At the hybrid DFT (HSE06) level, K₂LiSb (space group R3m) (remark: without LO-TO splitting) shows a highest-frequency Γ mode without LO–TO splitting of 249 cm-1.

According to DFT (LDA), Rb₂NaKH₄ (space group Cmmm) (remark: without LO-TO splitting) has a highest-frequency Γ mode without LO–TO splitting of 877 cm-1.

According to DFT-PBEsol, TiVMo₆ (space group P4/mmm) (remark: without LO-TO splitting) has a highest-frequency Γ mode without LO–TO splitting of 306 cm-1.

According to hybrid DFT (HSE06), Sr2NbO4 (space group I4/mmm) (+2% uniaxial strain along [110], other dimensions held) (remark: without LO-TO splitting) has a highest-frequency Γ mode without LO–TO splitting of 579 cm-1.